DFT results

Ga2AlPAs2 (Imm2, No. 44), (010) facet, 4.0 Å thick film by vdW-DF2 => E_vac − E_VBM 5.4 eV
LaOH (R-3m, No. 166), (11-20) facet, 6.0 Å thick film by TASK => E_vac − E_VBM 3.8 eV
SiO2 (R32), (10-10) surface, 4.6 Å film by DFT-LDA => E_vac − E_VBM 7.4 eV [lab value: SiO2 (amorphous): ionisation energy = 9.4 eV]
BaScAuTe3 (Cmcm), (110) surface, 8.3 Å film by GGA-PBEsol => E_vac − E_VBM 4.3 eV
InTeS (P21/c, No. 14), (010) facet, 10.4 Å thick film by r²SCAN => E_vac − E_VBM 5.7 eV
Sr2BiI (R-3m, No. 166), (11-20) facet, 9.7 Å thick film by HSE => E_vac − E_VBM 3.9 eV
MoSeTe (P63mc, No. 186), 2D form, 2-layer by rev-vdW-DF2 (remark: doubtful) => E_vac − E_VBM 5.7 eV
AgBr3 (R-3m), (11-20) surface, 12.5 Å film by HSE => E_vac − E_VBM 6.9 eV